compound  case  method  remark  result
zircon (ZrSiO$_{4}$)  nearest-neighbor Al$_{\mathrm{Si}}$–P$_{\mathrm{Si}}$ pair, energetically preferred configuration in each charge state  HSEsol  the supercell may bias an open shell's anisotropy; not checked against measurements  lowest eigenvalue of the elastic dipole tensor in charge state +1, with the Fermi level at the VBM (positive for lattice expansion) 1.2 eV; elastic dipole tensor, middle principal component, q = +1, E$_{F}$ at VBM, positive if the defect expands the lattice 6.0 eV; largest principal value of the elastic dipole tensor in charge state +1 with the Fermi level at the VBM (positive for lattice expansion) 8.0 eV
Int2 of Si-Si bond breaking in SiF$_{3}$-SiH$_{2}$OH by F⁻ in aqueous solution (cluster model of silicon)  3 further explicit waters, etchant at 1 mol/L, associative path; at this point: with the bond broken and a new group on the center  ωB97M-V/SMD//B3LYP-D4  -  IAO atomic charge at the Si centre 2.05 e; IAO partial charge of the leaving silicon atom 0.14 e; Wiberg index of the Si–O bond just formed 0.70
O-enriched TiN(001)/monoclinic ZrO$_{2}$(010)/TiN(001) heterostructure (O excess of 5.5 nm⁻²)  O atom (bonded to 1 Ti at 1.92 Å and 2 Zr at 2.02 to 2.27 Å; 2.8 Å from the defect's centre; 2.1 Å into the monoclinic ZrO2(010) from the electrode's outer plane) at C on N's site (in the electrode's outer plane) in a stack  r²SCAN ΔSCF  atoms' shifts narrowly missed their lab check; one small model of the interface; the oxide's binding energies are probably too high  O 1s BE (vs. E$_{F}$, calibrated to one measured line) 529.92 eV
bare Cu(111) slab  C atom (bonded to 3 H and C; 2.8 Å above the adsorbate-free surface's top heavy atom) of intact adsorbed dicobalt hexacarbonyl tert-butylacetylene, adsorbed at a surface density of 0.67 × 10¹⁴ per cm²  r²SCAN+rVV10  partly dissociated, with a bond stretched by over 18%  C-H bond length (min) 1.09 Å; max. C-H bond distance 1.11 Å; interatomic distance between bonded C atoms 1.53 Å
FeRu$_{2}$(CO)$_{12}$(s)  molecular crystal, space group Aea2, 4 formula units per primitive cell  rev-vdW-DF2  -  lowest optical phonon frequency at Γ 9 cm-1
zinc-blende InP  nearest-neighbor O$_{\mathrm{P}}$–H$_{\mathrm{i}}$ pair, charge +1, spin 1/2, about C3v symmetry, nucleus: In with 1 O at 2.39 Å, 3 P at 2.52 to 2.55 Å and 1 H at 2.70 Å, 2.7 Å from the atom with the most spin, mean of 3 alike  PBEsol on HSE06 geometries  this charge is never the stable one; the isotropic part lacks core polarization  ¹¹⁵In isotropic hyperfine constant 61.8 MHz; ¹¹⁵In dipolar hyperfine coupling T (A∥ = A$_{iso}$ + 2T) 12.8 MHz
GaN (wurtzite), Zn content 25% and Sn content 25% of cation sites  fully relaxed, single Ga$_{24}$Zn$_{12}$Sn$_{12}$N$_{48}$ SQS  HSE06  the same calculation in r2SCAN+rVV10 missed its lab check  ε$_{xx}$^∞ (x ⊥ c) 5.80; electronic contribution-only relative permittivity ε$_{∞}$,33, 3 ∥ c 5.98
gaseous GaMe3(py)  name: trimethyl(pyridine)gallium  G0W0@ωB97X-D3(BJ)//ωB97X-D3(BJ)  not checked against measurements  electron binding energy of occupied level 20, numbered downward from the highest with degenerate levels taken together 25.0 eV; electron binding energy of occupied level 21, numbered downward from the highest with degenerate levels taken together 26.0 eV; electron binding energy of occupied level 22, numbered downward from the highest with degenerate levels taken together 30.0 eV